First-principles data

crystal; space group; method; bulk modulus [GPa]
AgHgBr₃; P2₁/m, #11; r²SCAN+D4; 16
La₂MgNi₂; P4/mbm, #127; r2SCAN meta-GGA; 57
melilite-type Ba₂ZnGe₂O₇; -; r²SCAN+rVV10; 86
RbNaCdO₂; C2/c, #15; r²SCAN+rVV10; 55
PtIn₇Se₂₀; P1, #1; r²SCAN+rVV10; 17
BeZnSn2As4; I-4; r2SCAN meta-GGA; 65
CsSmSiS4; P212121; r²SCAN+rVV10; 27
Sr₂La₂O₅; R3̄m, #166; r2SCAN meta-GGA; 104
Na₂CeCu₂Te₄; C2/m, #12; r²SCAN+rVV10; 30
LiV4O10; P1; r²SCAN+U; 31
CaSnSe₂; R3̄m, #166; r2SCAN meta-GGA; 52
Bi₁₆Ge₁₆IrTe₄₇; Cm, #8; r²SCAN+rVV10; 26
CuCr2Te4; Fd-3m; r2SCAN meta-GGA; 61
NaNi2In9; P6/mmm; r²SCAN+rVV10; 55
BaPd₃Au₂; P6/mmm, #191; r2SCAN meta-GGA; 105
Ru₃PdAl₄; Pmmm, #47; r2SCAN meta-GGA; 209
Pd₅PbSe₂; I4/mmm, #139; r²SCAN+rVV10; 59
MgRuO₄; Cmmm, #65; r2SCAN meta-GGA; 163
Sc₂AsS; R3̄m, #166; r²SCAN+rVV10; 99
MoO(PO₄); Cc, #9; r²SCAN+U; 65
ThCu3; Pmmn; r2SCAN meta-GGA; 98
Au₃F₈; P2₁/c, #14; r²SCAN+rVV10; 33
Sm₂Ir₂Ga; Immm, #71; r2SCAN meta-GGA; 126
Ta₃Ga₂; P4₁32, #213; r2SCAN meta-GGA; 187
CdIn₃AsTe₄; P1, #1; r²SCAN+rVV10; 33
Cd₂OS; Pna2₁, #33; r²SCAN+rVV10; 82
half-Heusler yttrium palladium bismuthide; F4̄3m, #216; r2SCAN meta-GGA; 87
LiNi₄Al₃; P4/mmm, #123; r2SCAN meta-GGA; 131
VSe₂I₂; C2/m, #12; r²SCAN+D4; 18
BaRuGa₃; Pm3̄m, #221; r2SCAN meta-GGA; 82
Sm₂RuOs₃; P6₃/mmc, #194; r2SCAN meta-GGA; 203
ordered Ge₀.₄₃₇₅Si₀.₅₆₂₅; P1, #1; r2SCAN meta-GGA; 86